{"formula": "(100) orthorhombic TiMo6 surface", "sg": "Fmmm, orthorhombic", "case": "t_film = 4.7 Å", "xc": "r2SCAN meta-GGA", "E_vac − EF [eV]": 3.8}
{"formula": "(111) cubic La2NiGa6 surface", "sg": "Fm-3m, cubic", "case": "t_film = 5.1 Å", "xc": "r2SCAN+rVV10", "E_vac − EF [eV]": 3.0}
{"formula": "(100) tetragonal ZrIr2In surface", "sg": "I4/mmm, tetragonal", "case": "t_film = 6.4 Å", "xc": "DFT (PBEsol)", "E_vac − EF [eV]": 4.3}
{"formula": "ScZr4N5", "case": "(110)-oriented film, film thickness ~10 Å, {210}-oriented with respect to the parent cubic axes, P in place of the outermost N", "xc": "DFT (PBEsol)", "E_vac − EF [eV]": 4.4}
{"formula": "(001) tetragonal TaPt2 surface", "sg": "I4/mmm, tetragonal", "case": "t_film = 8.4 Å", "xc": "r2SCAN meta-GGA", "E_vac − EF [eV]": 5.3}
{"formula": "(11-20) rhombohedral Y2NO surface", "sg": "R-3m, rhombohedral", "case": "t_film = 10.2 Å", "xc": "r2SCAN+D3(BJ)", "E_vac − EF [eV]": 3.1}
{"formula": "(100) tetragonal BaGa3Al surface", "sg": "I4mm, tetragonal", "case": "t_film = 11.4 Å", "xc": "r2SCAN+SOC", "E_vac − EF [eV]": 3.5}
{"formula": "(110) monoclinic Rb2IrO2F4 surface", "sg": "C2/m, monoclinic", "case": "t_film = 20.7 Å", "xc": "DFT (PBEsol)", "E_vac − EF [eV]": 4.0}